| Formula | System | Method | Remark | Result |
|---|---|---|---|---|
| clean Si(001)-(2×1) surface, ε_xx = ε_yy = +3.0% | reaction C (adatom) + Si (top layer) → C (top layer) + Si (adatom) (an adatom's exchange into the top layer), periodic surface cell, 2.51 nm² | transition-state theory on HSE06-D3(BJ)//r²SCAN+rVV10 | not checked against measurements; a bare dimer is flat rather than buckled in some state; on this stretched face a flat dimer may be lower | decadic logarithm of the kinetic constant for passing over the barrier, k in s⁻¹, at 400 °C 6.1; decadic logarithm of the kinetic constant for passing over the barrier, k in s⁻¹, at 600 °C 7.7; decadic logarithm of the kinetic constant for passing over the barrier, k in s⁻¹, at 800 °C 8.7; decadic logarithm of the kinetic constant for passing over the barrier, k in s⁻¹, at 1000 °C 9.4 |
| In-Zn-O in the amorphous phase (In:Zn at. ratio 1:1) | In atom (bonded to 6 O; 3.95 Å from the defect) at an O vacancy holding two H (charge +2; as one H on metal and a hydroxyl; the missing O was bonded to 3 In and 1 Zn; nearest metals Zn at 1.9 Å, In at 2.2 Å, In at 2.2 Å, In at 2.7 Å and Zn at 3.3 Å) | LAK on r²SCAN geometries | such values missed their lab check, which had only other elements; a learned potential made the glass; the structure isn't a minimum in HSE06 | quadrupole coupling constant C_Q of ¹¹⁵In -169 MHz |
| P21/c Hf0.5Zr0.5O2 with 12.5% of the cations replaced by Tb, charge-balanced by O vacancies at 3.12% site concentration | cell and ions relaxed to zero stress, single Hf14Zr14Tb4O62 SQS cell | PBEsol | not checked against measurements | shortest lattice parameter of the pseudocubic cell 5.163 Å; intermediate pseudocubic lattice constant 5.217 Å; longest pseudocubic axis 5.314 Å |
| a shorted capacitor of tetragonal (P4mm) PbTiO3 (001) between IrO2-ended SrIrO3(001) electrodes | 17 cation planes thick, ending in PbO, cubic perovskite SrIrO3 strained to fit the film, abrupt single-domain model | HSE06 band edges on the r²SCAN+rVV10 line-up | this method missed its lab check; a band edge is near the Fermi level in r2SCAN+rVV10, so carriers may spill into the film | Φ_n (P pointing away from the interface) 1.72 eV; electron Schottky barrier height with polarization pointing toward the interface 0.62 eV; Φ_p (P pointing away from the interface) 1.18 eV; hole SBH at the interface on the head side of the polarization vector 2.28 eV |
| wz-Al0.67Sc0.33N with a cation-site Y concentration of 8.33% | (0001) epitaxial film, +3% biaxial strain, alloy modeled by one Al28Sc16Y4N48 SQS | LDA | the same calculation in r2SCAN+rVV10 missed its lab check | ε_∞,⊥ 5.75; optical dielectric constant along the c-axis 6.19 |
| gas-phase dissociation InMeEt → InEt + CH3 | - | CCSD(T)//ωB97X-D3(BJ) | not checked against measurements | energy required to break the bond at T = 0 K 1.08 eV |
| reaction CH2* + O* → CH* + OH* on the Ir(211) surface | - | rev-vdW-DF2 | not checked against measurements | reaction energy E_rxn, non-interacting separate adsorbates -0.11 eV |
| Cl-terminated Si0.5Ge0.5(100)-(2×1) (one Cl per dimer atom) after adsorption of 1.6 O atoms/nm² | reaction O(g) → O(surface), 1.23 nm^2 surface supercell | RPBE//r²SCAN+rVV10 | r2SCAN+rVV10 missed its lab check on metals; a rebuilt layer, which a real surface needn't reach; one random arrangement of the alloy | mean differential reaction energy over the range from zero to this coverage -5.89 eV |
| low-density a-InGaZnO4 (ρ = 5.53 g/cm³) | Ga atom (bonded to 4 O at 1.85 to 1.91 Å), quenched sample no. 1, free of defects | LAK on r²SCAN geometries | such values missed their lab check; a learned potential made the glass | ⁷¹Ga quadrupolar coupling constant C_Q 14.2 MHz |
| bare Pt(111) | reaction Hf(NMe2)4 → C8H23HfN4* + H* (by C-H scission; Hf(NMe2)4 = tetrakis(dimethylamido)hafnium) at a full inhibitor layer of aniline (bound by aniline → aniline*; 1.8 per nm²), 1.67 nm² cell, gas at 10 Pa | transition-state theory on rev-vdW-DF2//r²SCAN+rVV10 | not checked against measurements; with estimated vibrations | log10 of the first-order rate constant for reaction of the adsorbed species, in s⁻¹, at 250 °C 3.7 |
| polar Pca2₁ ZrO2 containing Lu on 6.25% of cation sites together with compensating O-site vacancies on 1.56% of O sites | (111) epitaxial film, 0% biaxial strain, alloy modeled by one Zr30Lu2O63 SQS | r2SCAN | not checked against measurements | cell length a 5.285 Å; lattice constant b 5.082 Å; unit-cell edge c 5.126 Å |
| amorphous Si3N4, surface groups: 4.3 NH2/nm² + 4.3 NH/nm² | reaction [C2H3O2]* + MoOF4 → F* + [C2H3O2]MoOF3 at a full inhibitor layer of acetic acid (bound by AcOH + NH2* → C2H3O2* + NH3; 4.3 per nm²), 1.16 nm² supercell, gas pressure 10 Pa | transition-state theory on HSE06-D3(BJ)//r²SCAN+rVV10 | not checked against measurements; a higher saddle may lie on the way; an unconfirmed saddle; its edge-sharing tetrahedra may be unusually reactive; its electronic state is in doubt; one patch of a glass that a learned potential made; the slab has a lower form; with estimated vibrations | log10 of the first-order rate constant for reaction of the adsorbed species, in s⁻¹, at 400 °C -3.6 |